Computed values

MgLaNO [P4/mmm]
functional: DFT-LDA
remark: doubtful: it includes the strain energy of another functional's geometry
E_form: -1.96 eV/atom

AlCu4GaS6 [Cm], biaxial ε_∥ = +1.2%, (001) plane
functional: HISS
mean atomic volume: 18.5 Å³/atom

PbB2SiO6 [R-3]
functional: DFT-LDA
CBM effective mass: 1.31 m0

CGe3Pb2Sn2 [Pmm2]
functional: GGA-PBEsol
DOS near E_F (about ±0.2 eV): 0.206 states/eV per atom
polycrystalline shear modulus in the Voigt-Reuss-Hill approximation: 24.59 GPa
Young's modulus (Voigt–Reuss–Hill average): 64.25 GPa
Poisson's ratio (Voigt–Reuss–Hill average): 0.307
v_L (polycrystal): 3.568 km/s
S-wave velocity of the polycrystalline material: 1.885 km/s

ordered AuIn0.2Al0.8 [P4/mmm]
functional: optB86b-vdW
remark: doubtful: it includes the strain energy of another functional's geometry
E_form: -0.24 eV/atom

AlCa2LaN [P4/mmm]
functional: PET-MAD-S 1.6 (machine-learned potential)
mean atomic volume: 24.4 Å³/atom

AgCdCuS2Se2Sn [P1]
functional: r²SCAN
remark: doubtful: the gap is so narrow that the bands may be inverted
CBM effective mass: 0.06 m0

Ti3In [Pmmn]
functional: r²SCAN
mean atomic volume: 18.0 Å³/atom